Calculations on Hf2MoSb (space group P4/mmm) with GGA-PBEsol yield a bulk modulus K of 149 GPa.